clean TiN(100), reaction [C2H6N]* + Ru(EtCp)(NC4H4) → EtCp* + [C2H6N]Ru(NC4H4) (Ru(EtCp)(NC4H4) = (ethylcyclopentadienyl)(pyrrolyl)ruthenium) at a full inhibitor layer of bis(dimethylamino)dimethylsilane (bound by SiMe2(NMe2)2 → SiC4H12N* + C2H6N*; 1.1 per nm²), 1.78 nm² cell
functional: optB88-vdW//r²SCAN+rVV10
remark: not checked against measurements; from a constrained structure, not a true saddle; its electronic state is in doubt
activation barrier (from the adsorbed state): 3.86 eV

amorphous SiO<sub>2</sub> bearing 4.1 fluorine atoms per square nanometer, reaction F* + MoOCl4 → Cl* + MoOFCl3, 1.45 nm² cell, gas at 10 Pa
functional: transition-state theory on rev-vdW-DF2//r²SCAN+rVV10
remark: this method missed its lab check on sticking probabilities; a higher saddle may lie on the way; one patch of a glass that a learned potential made; the slab has a lower form
Arrhenius activation energy of the reaction from the adsorbed state (250 °C): 1.20 eV
log10 of the rate constant of the reaction from the adsorbed state in s⁻¹ (250 °C): 0.5
log10 of the reverse rate constant in s⁻¹ (250 °C): 6.2
log10 of the reaction probability per collision (250 °C): -12.2

amorphous HfO<sub>2</sub> film surface with an areal OH density of 6.7/nm², reaction O-H* + InCp → O-In* + CpH (InCp = (cyclopentadienyl)indium) at a full inhibitor layer of (dimethylamino)trimethylsilane (bound by SiMe3(NMe2) + H* → SiC3H9* + C2H7N; 2.5 per nm²), less one molecule per cell,, 1.19 nm² cell
functional: r²SCAN+rVV10
remark: one patch of a glass that a learned potential made
Bader charge of the reacting O atom at the transition state: -1.32 e
Bader charge of the reacting H atom at the transition state: 0.43 e
Bader charge of the reacting In atom at the transition state: 0.75 e
Bader charge of the reacting C atom at the transition state: -0.21 e

bare (111) face of copper, reaction Ru(chd)(CO)3 → Ru(chd)(CO)2* + CO* (Ru(chd)(CO)3 = tricarbonyl(1,3-cyclohexadiene)ruthenium) at a full inhibitor layer of acetylacetone (enol) (bound by Hacac → C5H7O2* + ½ H2; 2.7 per nm²), 1.48 nm² cell
functional: optB88-vdW//r²SCAN+rVV10
remark: not checked against measurements; the inhibitors move aside, over an unknown barrier
reaction energy (from the separated reactants to the adsorbed products): -0.82 eV

bare (0001) face of ruthenium, reaction Ir(acac)3 → C15H20IrO6* + H* (by C-H scission; Ir(acac)3 = tris(acetylacetonato)iridium), 1.57 nm² cell
functional: rev-vdW-DF2//r²SCAN+rVV10
remark: not checked against measurements
reaction energy (from the separated reactants to the adsorbed products, with the surface annealed): -3.22 eV

bare W(110), MoCl5 adsorbed on a full inhibitor layer of aniline (bound by aniline → C6H6N* + ½ H2; 2.7 per nm²), 1.48 nm² cell, gas at 10 Pa
functional: transition-state theory on r²SCAN+rVV10
remark: not checked against measurements; the inhibitors move aside, over an unknown barrier; with estimated vibrations
log10 of the equilibrium fractional coverage by the intact molecule, ignoring reactions (400 °C): 0.0